| Crystal | Space group | System | Theory | Remark | Result |
|---|---|---|---|---|---|
| WC | P-6m2 | WC-type structure, in hydrostatic tension | RPBE | - | hydrostatic tensile stress (at 0.8% mean linear strain) 8.43 GPa; hydrostatic tensile stress (at 2% mean linear strain) 19.4 GPa; hydrostatic tensile stress (at 4% mean linear strain) 33.8 GPa; hydrostatic tensile stress (at 6% mean linear strain) 44.3 GPa; hydrostatic tensile stress (at 8% mean linear strain) 51.5 GPa; hydrostatic tensile stress (at 10% mean linear strain) 56.3 GPa |
| ruthenium monosilicide | Pm$\bar{3}$m, cubic | under hydrostatic tension | GGA-PBEsol | past the first instability in r2SCAN | hydrostatic tensile stress (at 18% mean linear strain) 41.1 GPa |
| zirconium mononitride | Fm$\bar{3}$m, cubic | under hydrostatic tension | r²SCAN | - | hydrostatic tensile stress (at 0.8% mean linear strain) 5.96 GPa; hydrostatic tensile stress (at 2% mean linear strain) 13.7 GPa; hydrostatic tensile stress (at 4% mean linear strain) 24.0 GPa; hydrostatic tensile stress (at 6% mean linear strain) 31.5 GPa |